{"compound": "In2Ga3Sb5", "space_group": "I-4m2", "system": "+1.6% biaxial strain in the (001) plane", "method": "vdW-DF-cx", "average in-plane stress (σ_xx + σ_yy)/2 (tensile > 0) [GPa]": 0.980}
{"compound": "TaNb3C2N2", "space_group": "C2/m", "system": "+4.5% biaxial strain in the (100) plane, other dimensions held", "method": "SevenNet-0 (machine-learned potential)", "E_strain [meV/atom]": 77.97, "average in-plane stress (σ_xx + σ_yy)/2 (tensile > 0) [GPa]": 22.38}
{"compound": "Ru3Al", "space_group": "Immm", "method": "DFT (PBE)", "lattice parameter a [Å]": 2.923, "unit-cell parameter b [Å]": 4.363, "unit-cell parameter c [Å]": 8.632, "ρ_calc [g/cc]": 9.963, "mean NN distance [Å]": 2.530}
{"compound": "15R-ZnS", "space_group": "R3m", "system": "+2.25% shear strain between [1-100] and [0001]", "method": "PET-OMat-S (machine-learned potential)", "E_strain [meV/atom]": 0.985, "σ_shear [GPa]": 0.685}